First-principles data

When the Zr4NbC4(001) surface in I4/m (film thickness 9.3 Å) is calculated with r2SCAN+SOC, the work function is 3.4 eV. When the Pt4PdNi5(101) surface in P4/mmm (film thickness 10.6 Å) is calculated with DFT (PBEsol) (remark: doubtful: the cells may differ in a second way, such as a distortion that only some of them made, so their differences needn't come from the stated change), the work function is 5.1 eV. We ran r2SCAN meta-GGA on the (001) surface of Sc2Ni6Si in C2/m (10.7 Å film) and found that its work function is 4.6 eV. When the (001) surface of BaSr2Pd in Cmcm (20.7 Å film) is calculated with HSE12s, the work function is 2.5 eV. We ran r2SCAN meta-GGA on the YHfCu4(101) surface in P4/mmm (film thickness 9.3 Å) and found that its work function is 4.3 eV. When the RhIn4(001) surface in P4/mmm (film thickness 12.0 Å) is calculated with r2SCAN+rVV10, the work function is 3.9 eV. When the LaRhGa3(100) surface in I4mm (film thickness 6.4 Å) is calculated with r2SCAN+SOC, the work function is 3.9 eV. When the (100) surface of Ta7Nb in I4/mmm (7.0 Å film) is calculated with vdW-DF2, the work function is 5.0 eV. When the (10-11) surface of Ag2Cu2In in R-3m (10.0 Å film) is calculated with HSE12s, the work function is 3.9 eV. We ran r2SCAN+SOC on the Sr2MgAu(110) surface in P4/mmm (film thickness 16.1 Å) and found that its work function is 2.6 eV. When a (11-20) slab of Au2InSn (roughly 8 angstroms thick, using the ordered phase's crystallographic axes, outermost indium atoms replaced by bismuth) is calculated with r2SCAN meta-GGA, the work function is 4.2 eV. When the magnesium tetraboride(001) surface in Pnma (film thickness 3.7 Å) is calculated with r2SCAN meta-GGA, the work function is 4.0 eV. When a (10-11) film of Pt2PdIn4 (about 7 Å thick (on the ordered crystal's own axes)) is calculated with WC, the work function is 4.3 eV. We ran HSEsol on the Pd8InGa2(001) surface in Immm (film thickness 18.2 Å) and found that its work function is 4.9 eV. When the FeCoPdNi(110) surface in P4mm (film thickness 5.4 Å) is calculated with r2SCAN meta-GGA, the work function is 4.6 eV. When the Cu3Au-type MgPt3(311) surface (film thickness 10.6 Å) is calculated with r2SCAN meta-GGA, the work function is 4.7 eV. When a (10-10) slab of Ca3RhIn3Ge2 (roughly 13 angstroms thick, using the ordered phase's crystallographic axes, outermost calcium atoms replaced by barium) is calculated with r2SCAN meta-GGA, the work function is 2.1 eV. When the (010) surface of Y6PtZn5 in Cmmm (7.4 Å film) is calculated with r2SCAN+SOC, the work function is 3.6 eV. We ran DFT (PBEsol) on the SrCuGe(11-20) surface in P-6m2 (film thickness 10.4 Å) and found that its work function is 3.5 eV. We ran DFT (PBEsol) on the MgSc3Au2(110) surface in P4/mmm (film thickness 9.7 Å) and found that its work function is 3.8 eV. When the TaPt4(110) surface in I4/m (film thickness 13.3 Å) is calculated with DFT (PBEsol), the work function is 5.1 eV. When the Pd5Au7(100) surface in C2/m (film thickness 19.3 Å) is calculated with r2SCAN+SOC, the work function is 5.2 eV. When the (10-11) surface of Mn2Te3 in P63/mcm (4.0 Å film) is calculated with r2SCAN meta-GGA, the work function is 4.8 eV. We ran r2SCAN meta-GGA on the Ti4TaRu3Cu2(11-20) surface in R3m (film thickness 6.5 Å) and found that its work function is 4.4 eV. When the LaCo2As2(101) surface in I4/mmm (film thickness 3.7 Å) is calculated with optB86b-vdW, the work function is 4.7 eV. When the BaSr3Zn2(110) surface in P4mm (film thickness 5.5 Å) is calculated with DFT (PBEsol), the work function is 2.6 eV. We ran r2SCAN+rVV10 on the AuIn6Bi2(110) surface in P2/m (film thickness 7.6 Å) and found that its work function is 4.0 eV. We ran rev-vdW-DF2 on the TaPd3(100) surface in Pmmn (film thickness 9.1 Å) and found that its work function is 5.0 eV. When the Rh2Zn4GeSi(11-20) surface in P-6m2 (film thickness 10.2 Å) is calculated with HSE06 hybrid DFT, the work function is 4.7 eV. We ran HSE06 hybrid DFT on the (100) surface of Zr8Au in I4/mmm (9.5 Å film) and found that its work function is 3.4 eV. We ran DFT (PBEsol) on a (11-20) film of AuBi2As (about 10 Å thick (on the ordered crystal's own axes), with Cu for the outermost Au) and found that its work function is 4.3 eV. We ran r2SCAN meta-GGA on a (110) slab of Sr4RhAg2 (roughly 13 angstroms thick, using the ordered phase's crystallographic axes, outermost strontium atoms replaced by sodium) and found that its work function is 2.7 eV.